Crystal  Case  Method  Remark  E$_{B}$(Zr 3d5/2) (adsorbate-free surface E$_{vac}$ = 0, calibrated to one experimental line) [eV]
hydroxylated monoclinic ZrO$_{2}$ (-111) facet with 4.5 μ-OH groups per nm²  surface Zr atom (bonded to 6 O, and to N of the adsorbate; 1.5 Å below the adsorbate-free surface's top heavy atom) beside intact adsorbed SiMe2(NMe2)2, coverage 0.75 per nm²  r2SCAN ΔSCF on r2SCAN+rVV10 geometries  its lab check passed, but had no case like this; its calibration, in a metal, may not carry over; a bond of the surface opens; less sure for a transition metal in a compound  185.95